Calculated properties

Crystal	Symmetry	System	Theory	Remark	Result
orthorhombic BaCaCdAg	Amm2	-	DFT (PBEsol)	without LO-TO splitting	ω_max(Γ) 145 cm⁻¹
rhombohedral B3Al4P3As4	R3m	-	HSE12s	-	computed direct gap E_g,dir 1.370 eV
monoclinic Al4N3Sb	Pm	-	DFT (r2SCAN)	-	mean radius of the first coordination shell around the aluminum site 1.951 Å
orthorhombic Au3Cu5	Cmmm	under an applied pressure of 12 GPa	WC	-	DOS within ~0.2 eV of E_F 0.277 states/eV per atom
trigonal MgZn7O8	P3m1	(0001) biaxial strain, ε = +1.5%	DFT (r2SCAN)	-	lowest zone-centre optic mode frequency (negative when imaginary) 89.50 cm⁻¹; mean high-frequency relative permittivity 4.068; directionally averaged long-wavelength refractive index 2.017
hexagonal LuSc3B8	P6/mmm	-	DFT (PBEsol)	-	elastic Debye temperature θ_D 910.2 K
V2NSb	P63/mmc	-	optB88-vdW	-	DOS within ~0.2 eV of E_F 1.102 states/eV per atom
orthorhombic YMn2SnSi	Cmcm	-	AM05	doubtful: it includes the strain energy of another functional's geometry	formation energy per atom -0.26 eV per atom
wolframite-type ScTaO4	P2/c	-	PET-MAD-S 1.6 (machine-learned potential)	-	direction-averaged lattice contribution to the thermal conductivity at 300 K 8.421 W m⁻¹ K⁻¹; directionally averaged lattice thermal conductivity at 300 K without isotope scattering 8.425 W m⁻¹ K⁻¹
orthorhombic In2BiSbS6	Pmn2_1	(100) biaxial strain, ε = +0.75%	hybrid DFT (HSE06)	without LO-TO splitting	ω_max(Γ) 341 cm⁻¹
Pt3Se8	R-3	-	HISS	-	DOS within ~0.4 eV of E_F 0.237 states/eV per atom
tetragonal GaAlN2	P4/mmm	-3% strain applied along the [100] axis	GLLB-SC	-	computed bandgap 2.46 eV
rhombohedral AuPd2Sn2Sb	R-3m	-	DFT (r2SCAN)	-	D_calc 9.754 g cm⁻³; average nearest-neighbor distance ⟨d_NN⟩ 2.746 Å; lattice parameter a 4.577 Å; c-axis length 21.64 Å; average Pd-site bond length (8 nearest neighbors) 2.788 Å
monoclinic POFCl2	P2_1/c	under an applied pressure of 2 GPa	HSE06+D3(BJ)	-	atomic volume 18.7 Å3/atom
KLu2FeO6	R-3	-	TASK	-	total magnetic moment per atom 0.30 μ_B/atom
rhombohedral Ta2V3Mn	R-3m	-	DFT (PBEsol)	-	DOS within ~0.2 eV of E_F 0.464 states/eV per atom
K2PtSe2	Cmc21	on the lattice of K2PtS2	hybrid DFT (HSE06)	-	computed direct gap E_g,dir 2.630 eV
tetragonal V2FePd5	I4/mmm	cell parameters taken from Co2FePd5	WC	-	DOS within ~0.2 eV of E_F 1.016 states/eV per atom; DOS spin polarization near E_F -18.95 %; maximum local spin moment 3.151 Bohr magnetons
Cs3RbNa2As2	P3m1	-	SG4	-	elastic stiffness c33 9.85 GPa; elastic stiffness c44 9.60 GPa; Poisson's ratio (Hill) 0.236; longitudinal acoustic velocity (polycrystalline average) 2.385 km/s; v_t (polycrystal) 1.402 km/s; elastic Debye temperature θ_D 137.2 K
cubic Mo3Co	Pm-3n	-	DFT-LDA	doubtful	formation energy per atom 0.04 eV per atom
stannite-type Cu2CdGeTe4	-	-	MS1	-	atomic volume 28.2 Å3/atom
Ag3Tl3TeSe5	Cm	-	DFT (PBEsol)	-	K_0 63 GPa
tetragonal K2SCl4Br2	I4/m	-	PET-OMAD-S (machine-learned potential)	-	atomic volume 26.5 Å3/atom
monoclinic BaSrNb4O12	P2/m	-	hybrid DFT (HSE06)	-	atomic volume 13.6 Å3/atom